First-principles data

When Ni2ZnHgGa2 [P-4m2] (2/2 superlattice) is calculated with PBEsol, the N(E) within ~0.4 eV of E_F is 0.418 states/eV per atom.
We ran OFR2 on HfGaSn2 [I4/mmm] and found that its N(E) within ~0.4 eV of E_F is 0.582 states/eV per atom.
When Ta2Co3Ru [R-3m] is calculated with mBEEF, the N(E) within ~0.4 eV of E_F is 0.894 states/eV per atom, the spin polarisation of the electronic states near the Fermi level is -1.79 % and the largest atomic spin magnetic moment is 1.424 Bohr magnetons.
We ran r²SCAN on TiWRu6Al4 [Pmmm] (1/1 superlattice) and found that its N(E) within ~0.4 eV of E_F is 0.448 states/eV per atom.
We ran r²SCAN on titanium monosulfide [P-6m2] and found that its N(E) within ~0.4 eV of E_F is 0.274 states/eV per atom.
When NbW3 [Immm] is calculated with MS0, the N(E) within ~0.4 eV of E_F is 0.404 states/eV per atom.
We ran HSE06 on SnSi4C [Cm] and found that its N(E) within ~0.4 eV of E_F is 0.101 states/eV per atom.
We ran HSE06 on UNi4Sn [F-43m] and found that its N(E) within ~0.4 eV of E_F is 1.013 states/eV per atom.
When ZnCdS2 [P4/mmm] (3/3 superlattice) is calculated with LDA, the N(E) within ~0.4 eV of E_F is 0.303 states/eV per atom.
We ran r²SCAN on Mn2Co4AlGe [P4/mmm] (1 + 1 superlattice) and found that its N(E) within ~0.4 eV of E_F is 0.513 states/eV per atom, its spin polarisation of the electronic states near the Fermi level is 38.79 % and its largest atomic spin magnetic moment is 2.999 Bohr magnetons.
When Nb2V2PdIn [Cmmm] (1/1 superlattice) is calculated with BEEF-vdW, the N(E) within ~0.4 eV of E_F is 0.902 states/eV per atom.
We ran HISS on Mn2FeIr2CoGa2 [P-4m2] (remark: doubtful: the cell's symmetry or starting geometry may have kept it from a lower structure) and found that its N(E) within ~0.4 eV of E_F is 0.300 states/eV per atom and its spin polarisation of the electronic states near the Fermi level is -11.81 %.
We ran HSE06 on Sc4Mn2Fe2Si3Ge [Pm] (2/2 superlattice) and found that its N(E) within ~0.4 eV of E_F is 0.325 states/eV per atom, its spin polarisation of the electronic states near the Fermi level is -38.60 % and its largest atomic spin magnetic moment is 3.943 Bohr magnetons.
We ran AM05 on hexagonal WC [P-6m2] and found that its N(E) within ~0.4 eV of E_F is 0.161 states/eV per atom.
We ran r²SCAN on orthorhombic PdSn and found that its N(E) within ~0.4 eV of E_F is 0.260 states/eV per atom.
When Hf2Zn [I4/mmm] is calculated with r²SCAN, the N(E) within ~0.4 eV of E_F is 0.627 states/eV per atom.
When BaSrMg2Co2Ga4 [P4/mmm] (2/2 superlattice) is calculated with SOGGA, the N(E) within ~0.4 eV of E_F is 0.545 states/eV per atom.
We ran MS0 on Ta8MnFeP2 [P4/m] (2 + 2 superlattice) and found that its N(E) within ~0.4 eV of E_F is 0.769 states/eV per atom, its spin polarisation of the electronic states near the Fermi level is -9.49 % and its largest atomic spin magnetic moment is 1.320 Bohr magnetons.
When Zr2Rh [I4/mmm] is calculated with SOGGA, the N(E) within ~0.4 eV of E_F is 0.853 states/eV per atom.
We ran r2SCAN+rVV10 on MoWBC2 [Imm2] (1/1 superlattice) and found that its N(E) within ~0.4 eV of E_F is 0.430 states/eV per atom.
We ran v2-sregTM on TaTiCo2Pt2Al2 [P2/m] (2/2 superlattice) and found that its N(E) within ~0.4 eV of E_F is 0.751 states/eV per atom.
When Ti4GeB2P [P-6m2] is calculated with v2-sregTM, the N(E) within ~0.4 eV of E_F is 0.462 states/eV per atom.
We ran r²SCAN on Pt2Rh2CuAl3 [Pmmm] (3/3 superlattice) and found that its N(E) within ~0.4 eV of E_F is 0.292 states/eV per atom.
We ran LDA (VWN) on zinc-blende GaBi [F-43m] and found that its N(E) within ~0.4 eV of E_F is 0.141 states/eV per atom.
We ran r²SCAN on Mg4TiIn [Amm2] and found that its N(E) within ~0.4 eV of E_F is 0.585 states/eV per atom, its spin polarisation of the electronic states near the Fermi level is 9.84 % and its largest atomic spin magnetic moment is 1.170 Bohr magnetons.
When InCrFBrCl [Pmm2] (2 + 2 superlattice) is calculated with r²SCAN, the N(E) within ~0.4 eV of E_F is 0.150 states/eV per atom, the spin polarisation of the electronic states near the Fermi level is 99.85 % and the largest atomic spin magnetic moment is 3.778 Bohr magnetons.
We ran AM05 on Zn2VSe2S2 [P-4] (2/2 superlattice) and found that its N(E) within ~0.4 eV of E_F is 0.333 states/eV per atom, its spin polarisation of the electronic states near the Fermi level is 87.36 % and its largest atomic spin magnetic moment is 1.004 Bohr magnetons.
When Y4CdAuZn2 [P2/m] (2/2 superlattice) is calculated with r²SCAN, the N(E) within ~0.4 eV of E_F is 0.678 states/eV per atom.
When Ca4Co3Ir3Pb2 [R-3m] (1/1 superlattice) is calculated with r²SCAN, the N(E) within ~0.4 eV of E_F is 0.715 states/eV per atom, the spin polarisation of the electronic states near the Fermi level is -25.80 % and the largest atomic spin magnetic moment is 1.706 Bohr magnetons.
We ran MS-B86bl on Hf2GaB [R3m] and found that its N(E) within ~0.4 eV of E_F is 0.744 states/eV per atom.
When LaFeAl3 [Pm-3m] is calculated with N12, the N(E) within ~0.4 eV of E_F is 0.461 states/eV per atom.
When Hf4ZrTiN2 [Cmmm] (2/2 superlattice) is calculated with r²SCAN, the N(E) within ~0.4 eV of E_F is 0.554 states/eV per atom.